Computed values

| Formula | Symmetry | Theory | Remark | Maximum zone-center phonon frequency (no LO-TO splitting) [cm^-1] | experiment |
|---|---|---|---|---|---|
| rock-salt PbSe | Fm-3m | GGA-PBEsol | without LO-TO splitting | 50 | zone-centre TO phonon = 44 cm⁻¹ (300 K) |